Calculated properties

Hg5Zr11N7 (No. 160) by r2SCAN -> energy of formation -1.3 eV/atom
SrNdAlGeO6 (No. 11) by r2SCAN -> volume 11 Å³/atom
InAl3Sb3As (No. 26) by r2SCAN -> shear modulus 31 GPa, Young's modulus 78 GPa
CoNi2Ir5 (No. 115) by r2SCAN -> largest atomic moment 1.91 μB, magnetisation 0.00 T, size of the spin polarisation at Fermi level 0.00 %, lead of parallel spins over the best other order -12 meV per magnetic atom
Hf4AsN4Te (Pmmm) by r2SCAN -> shear modulus 51 GPa, Young's modulus 135 GPa
MgCoNi12Si11 (No. 25) by r2SCAN -> volume 12 Å³/atom
InAl3Sb4 (No. 31) by an optimally tuned hybrid (PBE-based, with a spin-orbit correction) -> computed excess of the least direct gap over the band gap, by the optimally tuned hybrid 0.00 eV
BaBe2(PO4)2 (No. 147) by r2SCAN -> net moment 0.0 μB/atom
K2Ti4O9 (C2/m) by r2SCAN+rVV10, with faces that a learned potential relaxed and DFT didn't -> formation energy of a 5 nm particle, from slabs that a learned potential relaxed and DFT didn't -3.085 eV per atom
(10-12) Zr2Sn surface (No. 189) by r2SCAN -> surface energy 1.7 J/m2
Y7Ni22 (Fm-3m) by r2SCAN -> volume 14 Å³/atom
(10-11) TiWPd6 surface (No. 194) by r2SCAN -> surface energy 1.9 J/m2
Zn3RuI8 (No. 186), substitutional Li on the Zn site by the study of a defect (r2SCAN+rVV10, against HSE06's band edges) -> defect's formation energy in mid-gap, under the growth that favours it -0.53 eV
Pd2Sc23Ga7O48 (P1) by HSE06 -> computed band gap 2.2 eV
InGaAs2 (No. 216) by r2SCAN+rVV10 -> energy of formation -0.4 eV/atom
TiV(PO4)3 (R-3) by r2SCAN+U+rVV10 -> bulk modulus 62 GPa
trirutile ZnTa2O6 by QSGW -> least direct gap by QSGW 5.92 eV; vs expt.: ZnTa2O6 (Pbcn): band gap 4.36 eV
Y4Si3 (I-43d), dilute Pt solute by r2SCAN -> heat of solution of Pt on Si's site -1.50 eV, heat of solution of Pt on Si's site at saturation 0.77 eV, change of volume by one atom of Pt on Si's site -1.3 Å³
YCoAl (No. 62) by r2SCAN -> largest atomic moment 0.95 μB, magnetisation 0.00 T, size of the spin polarisation at Fermi level 0.00 %, lead of parallel spins over the best other order -25 meV per magnetic atom
InNbO3 (P21/c) by r2SCAN+rVV10 -> net moment 0.0 μB/atom
CsKSi2 (No. 142) by HSE06 -> computed band gap 1.6 eV
Ca7Mn16BeAs16 (No. 8) by r2SCAN -> energy of formation -0.8 eV/atom
(100) ReTe3 surface (No. 107) by r2SCAN+rVV10 (remark: perhaps lowered by a distortion) -> surface energy 0.2 J/m2
(001) CsAuGa2S4 surface (No. 10), alternate slab termination by r2SCAN+rVV10 (remark: may be polar) -> surface energy 0.4 J/m2